rVV10 gives C₁₀H₂F₄O₂Se (P-1, No. 2) a heat of formation of -0.5 eV per atom.
GGA-PBEsol gives MgVO₃ (Cmcm, No. 63) a heat of formation of -2.6 eV per atom.
GGA-PBEsol predicts that Zr₅B₄ (R-3m, No. 166) has a heat of formation of -0.4 eV per atom.
r²SCAN gives CaMg₂AsSb (P3m1, No. 156) a heat of formation of -1.0 eV per atom.
r²SCAN gives Ta₂MoRe (Fm-3m, No. 225) a heat of formation of -0.4 eV per atom.
AM05 gives ZrNiSi3 (P2/m) (remark: doubtful: it includes the strain energy of another functional's geometry) a heat of formation of -0.7 eV per atom.
LDA predicts that HfZr2Cu (P4/mmm) has a heat of formation of -0.1 eV per atom.
r²SCAN gives Ba₇Bi₃N₂ (I4/mmm, No. 139) a heat of formation of -1.0 eV per atom.
BEEF-vdW gives Co4ZnIn3 (P4/mmm) a heat of formation of 0.1 eV per atom.
PBEsol+SOC predicts that Pd₂AgSb (P4/mmm, No. 123) (remark: doubtful: it includes the strain energy of another functional's geometry) has a heat of formation of -0.3 eV per atom.
RPA@PBEsol predicts that Ni3CuO (Pm-3m) (remark: doubtful: it includes the strain energy of another functional's geometry) has a heat of formation of -0.1 eV per atom.
SevenNet-l3i5 (machine-learned potential) gives CaOsPtSi₂ (I-4m2, No. 119) a heat of formation of -0.7 eV per atom.
MS2 gives AuAlS2 (I-42d) (remark: doubtful: it includes the strain energy of another functional's geometry) a heat of formation of -0.6 eV per atom.
rev-vdW-DF2 gives Bi₂RuTiO₆ (R-3m, No. 166) (remark: doubtful: it includes the strain energy of another functional's geometry) a heat of formation of -1.6 eV per atom.
GGA-PBEsol gives Ba₂NiPtO₆ (P3m1, No. 156) a heat of formation of -1.7 eV per atom.
mBEEF gives SnSiCo₆Ge₄ (P6/mmm, No. 191) (remark: doubtful: it includes the strain energy of another functional's geometry) a heat of formation of -0.2 eV per atom.